Computed values

When Zr6Nb6C11 (C2/m) is calculated with r2SCAN meta-GGA, the bulk modulus B0 is 241 GPa.
When Hf₆NZn₆ (#227) is calculated with r²SCAN+rVV10, the bulk modulus B0 is 134 GPa.
We ran DFT-LDA on As₄Ga₂Sr₃ (#15) and found that its bulk modulus B0 is 51 GPa.
When MnPd₅ (#65) is calculated with r2SCAN meta-GGA, the bulk modulus B0 is 170 GPa.
We ran r²SCAN+U on Ca₂FeO₆Sb (#14) and found that its bulk modulus B0 is 170 GPa.
When Pd₃Se₄ (#166) is calculated with r²SCAN+rVV10, the bulk modulus B0 is 67 GPa.
We ran r2SCAN meta-GGA on BiTl₄ (#166) and found that its bulk modulus B0 is 34 GPa.
When N₂₀Nb₁₅Sr (#8) is calculated with r2SCAN meta-GGA, the bulk modulus B0 is 207 GPa.
When AuCl₄K₅ (#12) is calculated with r²SCAN+rVV10, the bulk modulus B0 is 19 GPa.
When Ni₄ScZn (#216) is calculated with r²SCAN+rVV10, the bulk modulus B0 is 174 GPa.
When cubic antiperovskite BrK₃O is calculated with r2SCAN meta-GGA, the bulk modulus B0 is 23 GPa.
When A15 SiW₃ is calculated with r2SCAN meta-GGA, the bulk modulus B0 is 298 GPa.
We ran r²SCAN+rVV10 on RbS₃YZn (#63) and found that its bulk modulus B0 is 34 GPa.
We ran r²SCAN+U+rVV10 on LiMo₂O₄ (#74) and found that its bulk modulus B0 is 92 GPa.
We ran DFT-LDA on CdNNi₃ (#221) and found that its bulk modulus B0 is 234 GPa.
We ran r²SCAN+rVV10 on hexagonal FeInO3 (P63/mmc) and found that its bulk modulus B0 is 191 GPa.
When B₂Gd₃Ni₇ (#194) is calculated with r2SCAN meta-GGA, the bulk modulus B0 is 143 GPa.
We ran r²SCAN+rVV10 on La₂SnTe (#141) and found that its bulk modulus B0 is 53 GPa.
When Cu₂Ga₂HfZr (#26) is calculated with r2SCAN meta-GGA, the bulk modulus B0 is 137 GPa.
We ran r²SCAN+rVV10 on lautite (AsCuS) and found that its bulk modulus B0 is 80 GPa.
When La₄Ru (#141) is calculated with r²SCAN+rVV10, the bulk modulus B0 is 33 GPa.
When Ga₂PdTb (#63) is calculated with r2SCAN meta-GGA, the bulk modulus B0 is 108 GPa.
When Ca₁₇CdO₂₇Sr₉ (#160) is calculated with r2SCAN meta-GGA, the bulk modulus B0 is 108 GPa.
When BaF₅Ga (#19) is calculated with r2SCAN meta-GGA, the bulk modulus B0 is 47 GPa.
We ran r2SCAN meta-GGA on F₆MnZn (#148) and found that its bulk modulus B0 is 36 GPa.
When Te₃ThTl₂ (#11) is calculated with r²SCAN+rVV10, the bulk modulus B0 is 27 GPa.
We ran r²SCAN+rVV10 on Ag₃GeTe₄ (#221) and found that its bulk modulus B0 is 67 GPa.
We ran r²SCAN+rVV10 on LiScTe₂ (#164) and found that its bulk modulus B0 is 39 GPa.
We ran r²SCAN+rVV10 on In27AsP26 (F-43m) and found that its bulk modulus B0 is 70 GPa.
When CsSc₃Te₄ (#164) is calculated with r2SCAN meta-GGA, the bulk modulus B0 is 42 GPa.
We ran r²SCAN+rVV10 on NaCuHfSe3 (Pnma) and found that its bulk modulus B0 is 43 GPa.
When Be₂MnPt (#225) is calculated with r2SCAN meta-GGA, the bulk modulus B0 is 168 GPa.